DFT results

We ran r2SCAN on Co6Y12Li in Im-3, no. 204 and found that its volume per atom is 24.6 Å3/atom.

When VTa2C3 in P-3m1, no. 164 is calculated with r2SCAN, the computed band gap is 0.00 eV.

We ran r²SCAN+rVV10 on BeHg3S4 in I-42m, no. 121 and found that its computed band gap is 0.79 eV.

We ran r²SCAN+rVV10 on HfAg3F7 in Cm, no. 8 and found that its heat of formation is -2.53 eV atom⁻¹.

When Sn4NiDy in Cmmm, no. 65 is calculated with r2SCAN (remark: 4f moments left out), the magnetization M is 0.00 μB/atom.

When TaZrN2 in P4/mmm, no. 123 is calculated with r2SCAN, the particle elongation (Gibbs–Wulff construction) is 1.11, the flatness of the equilibrium crystal shape is 1, the area fraction of the dominant facet family in the Wulff shape is 59 %, the average surface energy γ_avg of the Wulff particle is 1.48 J/m2, the formation energy ΔE_f for a 5 nm crystallite is -1.291 eV atom⁻¹ and the sphericity of the equilibrium crystal shape is 0.86.

We ran PBEsol on AlSr3As3 in Cmce, no. 64 and found that its computed min. direct gap is 0.88 eV.

We ran r2SCAN on NbAl11Sr8O24Se2 in P-4, no. 81 and found that its ρ_calc is 3.35 g/cm3, its E_hull (compound itself excluded from the hull) is 56 meV per atom and its cohesion energy is 6.06 eV atom⁻¹.

When CaLa5Se8 in I-4 is calculated with r²SCAN+rVV10, the magnetization M is 0.00 μB/atom.

When Cd3MgTe4 in Amm2, no. 38 is calculated with HSE06, the computed min. direct gap is 1.86 eV and the computed fundamental gap including spin–orbit effects is 1.57 eV.

When a neutral In-site vacancy in In2AgSc in P4/mmm, no. 123 (In-rich conditions) is calculated with PBEsol, the energy of formation is 1.68 eV.

When MgDy2Si2 in P4/mbm, no. 127 is calculated with r2SCAN, the mean formation energy of a set of vacancies is 2.23 eV.

We ran r²SCAN+rVV10 on VCrSe3 in P2_1/m, no. 11 and found that its maximum on-site magnetic moment is 2.85 Bohr magnetons, its magnetization is 0.00 T and its energetic preference for ferromagnetism over the lowest-lying alternative ordering is -5 meV per magnetic atom.

When GaMn6V5 in Immm, no. 71 (non-spin-polarized) is calculated with r2SCAN, the ρ_calc is 7.76 g/cm3, the cohesion energy is 3.89 eV atom⁻¹ and the DOS(E_F) is 1.053 per eV per atom.

We ran HSE06 on Y2GeO5 in C2/c, no. 15 and found that its computed min. direct gap is 5.87 eV, its ρ_calc is 4.82 g/cm3 and its E_hull (compound itself excluded from the hull) is -14 meV per atom. As measured, Y2GeO5 (phase not stated) has a density of 4.83 g/cm³.

When Ru3ZrSr4O12 in C2/m, no. 12 is calculated with r2SCAN, the bulk modulus B is 132 GPa.

When BaKAsO4 in Pnma, no. 62 is calculated with HSE06, the computed band gap is 6.02 eV.

We ran r2SCAN on SnZnY in P6_3/mmc, no. 194 and found that its ρ_calc is 6.53 g/cm3, its E_hull (compound itself excluded from the hull) is -63 meV per atom, its cohesion energy is 3.64 eV atom⁻¹ and its DOS(E_F) is 0.15 per eV per atom.

We ran r2SCAN on Al5Fe6Mn in Cmmm, no. 65 and found that its volume per atom is 12.6 Å3/atom.

When ZnCa in Cmcm, no. 63 is calculated with r2SCAN, the volume per atom is 26.1 Å3/atom.

When Eu2Mo2O7 in Fd-3m is calculated with r2SCAN, the maximum on-site magnetic moment is 6.28 Bohr magnetons, the magnetization is 1.31 T, the magnitude of the spin polarization at the Fermi level is 100 % and the energetic preference for ferromagnetism over the lowest-lying alternative ordering is 8 meV per magnetic atom.

When Zn23CdMg12O36 in Cm, no. 8 is calculated with r²SCANh, the heat of formation is -2.04 eV atom⁻¹.

We ran r2SCAN on a neutral N-site vacancy in Ti3ZrN4 in Cmmm, no. 65 (N-rich conditions) and found that its energy of formation is 2.98 eV.

When Ni2SmSb2 in P4/nmm, no. 129 is calculated with r2SCAN, the volume per atom is 19.5 Å3/atom.